transition-state theory on rev-vdW-DF2 on r²SCAN+rVV10 geometries gives a single Ne atom on free-standing single-layer 1H-MoSe2 with a monovacancy in the upper Se plane (remark: not checked against measurements; bonds of the sheet break open; new bonds form within the sheet; rough, by a factor of ten or more; no tunnelling) a log10(rate/s⁻¹) for single-pore barrier crossing from the gas (p = 1 bar, T = 25 °C) of -100.6 and a log10(rate/s⁻¹) for single-pore barrier crossing from the gas (p = 1 bar, T = 400 °C) of -41.0.
B3LYP-D4/C-PCM gives INT1 of neutral hydrolysis of the Si-N bond in the Si₃N₄ cluster model SiF3-NHSiH3 in water (2 further explicit waters, in pure water, associative path; at this point: adduct) an internuclear distance of the scissile Si–N bond to the leaving group of 1.712 Å, a Si–O bond distance (new bond) of 1.740 Å and an angle between the newly bound group and the leaving group at the reaction center of 124 deg.
RPBE//rev-vdW-DF2 predicts that the reaction CHCHCHCHCH* + O* → CHCHCCHCH* + OH* on Rh(100) has a barrier height from the separately adsorbed reactants of 1.31 eV.
hybrid DFT (HSE06) predicts that Hf on Al's site next to Ti on Al's site in wurtzite AlN (P63mc) (charge 0, spin 1, about C1 symmetry, nucleus: N with 2 Al at 1.82 to 1.85 Å, 1 Hf at 2.02 Å and 1 Ti at 2.02 Å, 2.02 Å from the atom with the most spin) has an isotropic hyperfine parameter A_iso of ¹⁴N of -2.19 MHz, a nitrogen-14 anisotropic hyperfine parameter (A∥ − a)/2 of -0.95 MHz, an integrated spin magnetization in the atom's Voronoi volume of 0.071 electrons, an integrated s spin density inside the atomic PAW sphere of -0.001 electrons and a p contribution to the site's PAW-sphere spin magnetisation of 0.008 electrons.
ωB97M-V/SMD//B3LYP-D4 gives the aqueous cleavage of the Si-C bond of Si(OH)3-CH2F (a cluster model of a low-k film, as made or after a plasma) by water (pure water, 3 explicit water molecules added, via the associative pathway) (remark: this method missed its lab check) a gas-phase electronic energy component of the Gibbs free energy of activation at 25 °C of 115.8 kJ/mol, a continuum solvation contribution to the Gibbs energy of activation at 25 °C of 6.3 kJ/mol, a ΔZPE‡ at 25 °C of 7.1 kJ/mol, a ΔH_therm contribution to ΔG‡(25 °C) of -5.0 kJ/mol and an entropy term (-TΔS) of the free energy barrier at 25 °C of 53.1 kJ/mol.
transition-state theory on ωB97M-V//r²SCAN+rVV10 gives the reaction Si2H6(g) → SiH3* + SiH3* (dissociative adsorption; SiH3 goes to the Ga atom and SiH3 to the As atom) at a threefold atom at the trench's edge and the dimer atom that it bears (bare Ga and bare As) on bare GaAs(001)-β2(2×4) (cell cross-section 2.55 nm² parallel to the surface) (remark: r2SCAN+rVV10 missed its lab check on barriers) a lg(r/s⁻¹) per free surface site, gas → TS, 1 Torr, 400 °C of -5.9, a lg(r/s⁻¹) per free surface site, gas → TS, 1 Torr, 550 °C of -4.4, a lg(r/s⁻¹) per free surface site, gas → TS, 1 Torr, 700 °C of -3.3, a log10 of the rate coefficient in s⁻¹ for crossing the barrier out of the adsorbed state at 400 °C of 0.1, a log10 of the rate coefficient in s⁻¹ for crossing the barrier out of the adsorbed state at 550 °C of 2.4 and a log10 of the rate coefficient in s⁻¹ for crossing the barrier out of the adsorbed state at 700 °C of 3.9.
hybrid DFT (HSE06) predicts that K(Ga) in wurtzite GaN (charge 0, spin 1, about Cs symmetry, nucleus: N with 4 Ga at 1.92 to 1.96 Å, 2.84 Å from the atom with the most spin, mean of 2 alike) has a nitrogen-14 hyperfine interaction tensor eigenvalue closest to zero of 0.96 MHz, a nitrogen-14 hyperfine interaction tensor eigenvalue with the middle absolute value of 0.96 MHz, a principal ¹⁴N hyperfine coupling constant of largest magnitude of 4.61 MHz and a core contribution to A_iso(¹⁴N) of -1.14 MHz.
DD-PBE0 on HSE06 geometries gives Zn(Si) in 3C-SiC (F-43m) (polytype: 3C, defect charge: +1, total spin: 3/2, approx. defect point group: Td) a net spin magnetization summed over all C sites of 2.64 electrons, a net spin magnetization summed over all Si sites of 0.14 electrons and a net spin magnetization summed over all Zn sites of 0.23 electrons.
ωB97X-D3(BJ) predicts that the product adduct in the gas-phase ligand-exchange reaction of GaH(C2H5)2 with AlH3 to give GaH2(C2H5) and AlH2(C2H5) (2S+1 = 1) has a gallium–carbon distance for the bond that the reaction cleaves of 3.88 Å, a Mayer bond order of the Ga–C bond broken in the reaction of 0.00, an aluminum–hydrogen distance for the bond that the reaction cleaves of 1.75 Å, a Mayer bond order of the Al–H bond broken in the reaction of 0.49, a gallium–hydrogen distance for the bond that the reaction forms of 1.75 Å and a bond order (Mayer) of the Ga–H bond formed on going from reactants to products of 0.45.
DFT (r2SCAN) predicts that rhombohedral GeTe (R3m) (polar rhombohedral structure, in biaxial tension in (10-10), equal strains in the plane, free along its normal) (remark: past the first instability in r2SCAN) has an ε⊥ at biaxial strain ε∥ = 18% of -11.8 %, an ε⊥ at biaxial strain ε∥ = 20% of -13.3 % and an ε⊥ at biaxial strain ε∥ = 22% of -14.8 %.
hybrid DFT (HSE06) predicts that O vacancy near the amorphous HfO2/amorphous Al2O3 interface (1.9 Å from interface 1 on the amorphous HfO2 side) (remark: one site in one model; shallow levels aren't counted; the defect moves or rebonds away from this site; a lower structure may be missing) has a q(EF = E_VBM), a-HfO2 of 2 e and a charge state of lowest formation energy at the conduction band minimum of amorphous HfO2 of -2 e.
scalar-relativistic r²SCAN predicts that a free pair of neutral lutetium and rhenium atoms (energetically most favorable electronic state identified) has an energy of the next electron configuration found above the lowest at 0.4 Å separation of 0.60 eV, an energy of the next electron configuration found above the lowest at 0.45 Å separation of 0.40 eV, an energy of the next electron configuration found above the lowest at 0.5 Å separation of 0.06 eV, an energy of the next electron configuration found above the lowest at 1.5 Å separation of 0.81 eV, an energy of the next electron configuration found above the lowest at 1.6 Å separation of 0.09 eV and an energy of the next electron configuration found above the lowest at 1.8 Å separation of 0.55 eV.